First-principles data

crystal, symmetry, system, functional, "bulk resistivity × MFP, directional mean [10⁻¹⁶ Ω m²]", in-plane ρ_0 × λ (⊥ c) [10⁻¹⁶ Ω m²], c-axis resistivity–mean free path product [10⁻¹⁶ Ω m²]
CoPd, #166, periodic 2/2 multilayer, DFT (PBE), 7.072, 5.723, 13.38
NiPd, #129, periodic 2/2 multilayer, DFT (PBEsol), 6.509, 5.767, 8.763